With r²SCAN, we obtain for the (010) surface of Al2Se3 in Cc (13.4 Å film) an electron affinity of 3.9 eV. Calculations on the (110) surface plane of cubic ScAuGe in F$\bar{4}$3m (d$_{slab}$ = 4.4 Å) with optB88-vdW yield an electron affinity of 3.7 eV. With r2SCAN+rVV10, we obtain for the (100) surface plane of monoclinic Te$_{5}$Se in C2 (d$_{slab}$ = 5.9 Å) (remark: doubtful: the cell's symmetry or starting geometry may have kept it from a lower structure) an electron affinity of 5.4 eV. Calculations on the (010) surface of brookite TiO2 in Pbca (9.2 Å film) with LDA yield an electron affinity of 5.7 eV. Experiment gives TiO2 (phase not stated) an electron affinity of 4 eV. With PBE, we obtain for the (11$\bar{2}$0) surface plane of hexagonal ScY$_{2}$AlO$_{6}$ in P$\bar{6}$m2 (d$_{slab}$ = 7.1 Å) an electron affinity of 1.9 eV. With WC, we obtain for P at the Te position in a sheet of In$_{2}$TeSe (25% P substitution) (remark: doubtful) an electron affinity of 5.3 eV. With PBEsol, we obtain for the (010) surface plane of m-Li$_{2}$ZrO$_{3}$ (d$_{slab}$ = 4.5 Å) an electron affinity of 2.9 eV. Calculations on the (110) surface of ScYN2 in P4/mmm (9.4 Å film) with PBEsol yield an electron affinity of 3.2 eV. Calculations on the (100) surface plane of ferroelectric orthorhombic HfO$_{2}$ (d$_{slab}$ = 10.4 Å) with HSE06@PBE yield an electron affinity of 2.4 eV. Experiment gives HfO2 (phase not stated) an electron affinity of 2.7 eV. Calculations on a sheet of WMoS3Se in Cm (2 layers) with r2SCAN+D3(BJ) (remark: doubtful) yield an electron affinity of 4.6 eV. With r²SCAN, we obtain for the (11$\bar{2}$0) surface plane of trigonal VBGe$_{2}$ in P3m1 (d$_{slab}$ = 7.2 Å) an electron affinity of 4.7 eV. With PBEsol, we obtain for the (110) surface of KF in Fm-3m (11.3 Å film) an electron affinity of 0.8 eV. With PBE, we obtain for the (110) surface plane of tetragonal Mg$_{3}$ZnO$_{4}$ in P4/mmm (d$_{slab}$ = 4.3 Å) an electron affinity of 2.7 eV. With r²SCAN, we obtain for a 2D slab of Pb2SeSO6 (remark: doubtful) an electron affinity of 1.9 eV. Calculations on a two-dimensional crystal of Sn$_{2}$Ge$_{2}$SeS$_{7}$ with SCAN (remark: doubtful) yield an electron affinity of 5.6 eV. Calculations on the (100) surface plane of orthorhombic KC in Immm (d$_{slab}$ = 9.3 Å) with PBE+D3(BJ) yield an electron affinity of 0.9 eV.